LAK on r2SCAN geometries gives a Ga atom (bonded to 4 O at 1.80 to 1.88 Å) (the lower in coupling of 2 such) in amorphous InGaZnO4 with a low mass density of 4.75 g cm⁻³ (pristine structure from quench run 4) (remark: such values missed their lab check; a learned potential made the glass) a C_Q (e²qQ/h) of ⁷¹Ga of -18.3 MHz.